Simulation summary

Task: estimate the rev-vdW-DF2//r2SCAN+rVV10 result for the reaction HF(g) → HF(surface, split or whole) on initially clean amorphous Al2O3 after adsorption of 0.9 HF/nm² (1.11 nm² slab cell) (remark: not checked against measurements; a rebuilt layer, which a real surface needn't reach; one patch of a glass that a learned potential made).
Answer: mean energy of reaction for building up this coverage from zero -2.65 eV